Calculated properties

Calculations on Ag in Fm-3m with r2SCAN yield a DOS within ~0.4 eV of EF of 0.273 states/eV per atom. Calculations on a substitutional zinc impurity at the aluminum site (Zn_{Al}) in AlV₃ in Pm-3n (1 out of 8) with TPSS (remark: doubtful) yield a DOS within ~0.4 eV of EF of 1.421 states/eV per atom, a spin polarization ratio near the Fermi energy of -3.19 % and a total magnetic moment per cell of 5.651 Bohr magnetons. Calculations on C₃Hf₃N₃Ti₂Zr in P31m with PBEsol yield a DOS within ~0.4 eV of EF of 0.354 states/eV per atom and a formation energy referenced to the P3m1 phases of HfZrCN and HfTiCN of 14.80 meV per atom. With r2SCAN, we obtain for N substituting for O in InLiO in P4/mmm (1 in 8) a DOS within ~0.4 eV of EF of 0.193 states/eV per atom. With PBE, we obtain for a neutral Nb vacancy (next to 4 As and 2 P) in Nb2AsP in Imm2 (under +2% of biaxial strain in the (001) plane ({001} on the underlying tetragonal axes), 36-atom cell) a DOS within ~0.4 eV of EF of 0.450 states/eV per atom. With PBE+D3(BJ), we obtain for Li₉Si₄ in P6₃/mmc a DOS within ~0.4 eV of EF of 0.202 states/eV per atom. Calculations on HfN in I4/mmm (under +0.75% of biaxial strain in the (001) plane) with r2SCAN yield a DOS within ~0.4 eV of EF of 0.295 states/eV per atom. With r2SCAN, we obtain for Al₃B₈Mg in P6/mmm (remark: doubtful) a DOS within ~0.4 eV of EF of 0.098 states/eV per atom.